Chevrel-phase Mo₆SrSe₈, P substituting for Se (P_Se) (3-fold site), on 1 of 16 sublattice sites by DFT-LDA (remark: doubtful: it includes the strain energy of another functional's geometry) → energy of substitution 1.07 eV
zeta-Sn₃Cu₁₀ in P6₃/m, Au substituting for Cu (Au_Cu) (site 1 of 4), on 1 of 20 sublattice sites by r²SCAN-L (remark: doubtful: it includes the strain energy of another functional's geometry) → energy of substitution -0.08 eV
InPd₂La₂ in P4/mbm, Ag substituting for Pd (Ag_Pd), on 1 of 12 sublattice sites by PET-MAD-S 1.6 (machine-learned potential) → energy of substitution 1.09 eV
Hf2CoCu3Al2 in P3m1, Ni substituting for Cu (next to 3 Al, 3 Co, 1 Cu and 4 Hf), 1 in 12 by r2SCAN meta-GGA → energy of substitution -0.65 eV
A15 AlNb₃, Ta substituting for Nb (Ta_Nb), on 1 of 24 sublattice sites by DFT (PBEsol) → energy of substitution 0.08 eV
MoV₈Nb₃ in P3m1, Ti substituting for Nb (Ti_Nb) (next to 4 Nb and 12 V), on 1 of 9 sublattice sites by HSE06 hybrid DFT → energy of substitution 0.43 eV
SnCuAg₂Se₄ in I-4, Co substituting for Cu (Co_Cu), on 1 of 4 sublattice sites by PET-OMat-S (machine-learned potential) → energy of substitution 0.05 eV
Hf3Ir2CuAl3 in P31m, In substituting for Ir, 1 in 6 by HSE06 hybrid DFT (remark: doubtful: it includes the strain energy of another functional's geometry) → energy of substitution 3.16 eV
CdSe in Fm-3m, S substituting for Se (S_Se), on 1 of 27 sublattice sites by r2SCAN meta-GGA → energy of substitution -0.12 eV
PtRh₂Mg in P4/mmm, Pb substituting for Mg (Pb_Mg), on 1 of 8 sublattice sites by DFT (PBEsol) → energy of substitution 1.60 eV
2H-AlCuO₂, Pb substituting for Cu (Pb_Cu), on 1 of 8 sublattice sites by DFT (PBEsol) → energy of substitution 1.36 eV
MoW₃Se₃Te₅ in P3m1, Sc substituting for W (Sc_W) (next to 6 Se), on 1 of 9 sublattice sites by HSE06 hybrid DFT (remark: doubtful: it includes the strain energy of another functional's geometry) → energy of substitution -1.53 eV
CuAg₃F₈ in R-3m, Au substituting for Cu (Au_Cu), on 1 of 4 sublattice sites by SCAN+rVV10 (remark: doubtful: it includes the strain energy of another functional's geometry) → energy of substitution 5.34 eV
alpha-Ti in P6₃/mmc, substitutional Ni (Ni_Ti), on 1 of 36 sublattice sites by PET-OMat-S (machine-learned potential) → energy of substitution -0.06 eV
MnGa5 in I4/mcm, Zn substituting for Ga (9-fold site), 1 in 20 by r2SCAN meta-GGA → energy of substitution 0.19 eV
TlTe in C2/c, Zn substituting for Tl (Zn_Tl), on 1 of 16 sublattice sites by DFT (PBEsol) → energy of substitution 0.30 eV
In₂Rh₃Ti in P4/mmm, Ta substituting for Ti (Ta_Ti), on 1 of 4 sublattice sites by SevenNet-0 (machine-learned potential) → energy of substitution 0.85 eV
Pd₃Na₂O₄ in Immm, Cu substituting for Pd (Cu_Pd) (site 2 of 2), on 1 of 12 sublattice sites by DFT (PBEsol) → energy of substitution -0.07 eV
SnBaO₃ in Imma, Sr substituting for Ba (Sr_Ba), on 1 of 6 sublattice sites by DFT (PBEsol) → energy of substitution 0.07 eV
AlGa₃Sb₄ in C222₁, In substituting for Al (In_Al), on 1 of 4 sublattice sites by DFT (PBEsol) → energy of substitution 0.16 eV
ScBiRu2O6 in R3, Hf substituting for Sc, 1 in 4 by PET-OMat-S (machine-learned potential) → energy of substitution -0.17 eV
Al₂Pt₂LaMg in P-3m1, Cd substituting for Mg (Cd_Mg), on 1 of 6 sublattice sites by r2SCAN meta-GGA → energy of substitution 0.65 eV
CsCl-type MnNi, Li substituting for Mn (Li_Mn), on 1 of 16 sublattice sites by r²SCAN+rVV10 → energy of substitution 0.52 eV
V₂Ta₂GeSi in P4mm, Sb substituting for Ge (Sb_Ge), on 1 of 4 sublattice sites by DFT-LDA (remark: doubtful: it includes the strain energy of another functional's geometry) → energy of substitution 1.80 eV